DFT results

Formula  Space group  Case  Functional  Calculated E_g [eV]  expt.
Sb  Fm-3m  -  WC+SOC  0.00  Sb (amorphous): band gap = 0.1 eV
ordered In₀.₅Ga₀.₅Te  -  two-dimensional structure  LDA  1.36  -
orthorhombic cesium telluride Cs₂Te₃  Cmc2₁  strained +0.75% in shear between [100] and [010]  PBE+D3(BJ)  0.51  -
bronze-phase titania  -  -  r²SCAN  3.13  band gap = 3.0 eV (TiO2 (B), n-type)